Simulation summary

* RbTlTe (rubidium thallium telluride) (space group Pnma, #62): r2SCAN+U total magnetic moment per atom 0.00 μ_B/atom
* Ca6Al7O16F (space group I-42d, #122): r²SCAN κ-weighted median phonon MFP (r2SCAN, BTE, 300 K) 6.0 nm, r2SCAN BTE 4ph share of heat-carrying phonon scattering at T = 300 K 23.9 %
* NaTeF5 (sodium pentafluorotellurate(IV)) (space group Pnma, #62): the Bethe-Salpeter equation (on r2SCAN's bands) S1 exciton binding energy (BSE) 2.393 eV, singlet–triplet exchange splitting of the lowest exciton 1140.9 meV, oscillator strength of the first bright exciton along its strongest polarization direction 5.1 per nm³, total oscillator strength of the lowest bright exciton 1.72 per nm³, energy of the first non-dark singlet exciton relative to the lowest singlet 0.000 meV, energy offset ΔE of the lowest optically bright exciton from the lowest singlet state 0.000 meV
* MgHg2CdS4 (magnesium mercury cadmium sulfide) (space group I-42m, #121): r²SCAN κ_lat along the a axis at 300 K from the phonon Boltzmann equation in r2SCAN 1.25 W m-1 K-1, lattice thermal conductivity along the b axis at 300 K (BTE, r2SCAN) 1.25 W m-1 K-1, lattice thermal conductivity along the c axis at 300 K (BTE, r2SCAN) 0.69 W m-1 K-1, κ-weighted median phonon MFP (r2SCAN, BTE, 300 K) 8.0 nm, r2SCAN-BTE orientationally averaged lattice thermal conductivity at 300 K in the isotopically pure limit 1.08 W m-1 K-1, r2SCAN BTE 4ph share of heat-carrying phonon scattering at T = 300 K 35.6 %
* intermetallic Ca2Au3Ga2(010) slab (space group Cmcm, #63): GGA-PBEsol surface energy per unit area 0.94 J/m^2
* La3Au4Si4 (space group Immm): r2SCAN+rVV10 bulk modulus 109 GPa
* LaNb7O19 (space group P321): r2SCAN+rVV10 total magnetic moment per atom 0.00 μ_B/atom
* In4As3P (space group P-43m): r2SCAN+rVV10 κ_lat along the a axis at 300 K from the phonon Boltzmann equation in r2SCAN 29.28 W m-1 K-1, lattice thermal conductivity along the b axis at 300 K (BTE, r2SCAN) 29.28 W m-1 K-1, lattice thermal conductivity along the c axis at 300 K (BTE, r2SCAN) 29.28 W m-1 K-1, κ-weighted median phonon MFP (r2SCAN, BTE, 300 K) 713.0 nm, r2SCAN-BTE orientationally averaged lattice thermal conductivity at 300 K in the isotopically pure limit 29.34 W m-1 K-1, r2SCAN BTE 4ph share of heat-carrying phonon scattering at T = 300 K 33.0 %
* Cu2SiSe3(021) slab (space group Cc, #9): r2SCAN+D4 (remark: may be polar) surface energy per unit area 0.56 J/m^2
* ThSbTe (space group P4/nmm, #129): r²SCAN density 8.80 g/cm3, signed distance to the hull of all other phases (positive above) -44 meV per atom, energy of cohesion 4.79 eV atom⁻¹, density of states at the Fermi energy 0.40 per eV per atom
* intermetallic SrCdBi2 (space group I4/mmm, #139): r2SCAN+rVV10 bulk modulus 38 GPa
* La2GeH2 (space group P-3m1, #164): HSE cell volume per atom 22.3 Å^3/atom
* Bi6IrO12 (bismuth iridium oxide) (space group R-3, #148), (10-10) surface: GGA-PBEsol surface energy per unit area 0.43 J/m^2
* Ti4AlCO2 (space group P63/mmc): isotropic Eliashberg theory in r2SCAN Tc (isotropic Migdal–Eliashberg) 2.9 K
* V2Si (vanadium silicide) (space group Pnma, #62): GGA-PBEsol bulk modulus 201 GPa
* D88 Zr5Si3: linear response in r2SCAN electron-phonon interaction constant λ 0.26